DFT results

1. elemental silicon, substitutional gallium next to interstitial iron, charge 0, spin 3/2, about C3v symmetry, nucleus: Fe with 9 Si at 2.44 to 2.80 Å and 1 Ga at 2.49 Å, part of the defect and with the most spin: HSE06 hybrid DFT net spin on the atom (in its Voronoi cell) 2.799 electrons, net s spin on the atom (in its PAW sphere) 0.017 electrons, net p spin on the atom (in its PAW sphere) 0.017 electrons, net d spin on the atom (in its PAW sphere) 2.727 electrons
2. 4H-carborundum, arsenic incorporated on the silicon sublattice next to a silicon monovacancy, 4H polytype, charge -2, spin 1/2, on the quasi-cubic site of Si and the quasi-cubic site of Si, about C1 symmetry, nucleus: Si with 4 C at 1.84 to 1.90 Å, 1.84 Å from the atom with the most spin: HSE06 hybrid DFT net spin on the atom (in its Voronoi cell) 0.014 electrons, net s spin on the atom (in its PAW sphere) -0.003 electrons, net p spin on the atom (in its PAW sphere) -0.008 electrons, net d spin on the atom (in its PAW sphere) 0.013 electrons
3. beta-trisilicon tetranitride, silicon interstitial, charge +3, spin 1/2, about Cs symmetry, nucleus: Si with 3 N at 1.74 to 1.93 Å and 1 Si at 2.46 Å, part of the defect and with the most spin: PBEsol on HSE06 geometries net spin on the atom (in its Voronoi cell) 0.528 electrons
4. monoclinic hafnium(IV) oxide (space group P21/c), hafnium interstitial, charge +3, spin 1/2, about C1 symmetry, nucleus: O with 4 Hf at 2.04 to 2.22 Å, 2.04 Å from the atom with the most spin: r2SCAN on HSE06 geometries net spin on the atom (in its Voronoi cell) 0.032 electrons
5. low quartz (silicon(IV) oxide), oxygen monovacancy next to a silicon monovacancy, charge -1, spin 1/2, about C1 symmetry, nucleus: Si with 4 O at 1.60 to 1.62 Å, 6.52 Å from the atom with the most spin: DD-PBE0 on HSE06 geometries net spin on the atom (in its Voronoi cell) 0.001 electrons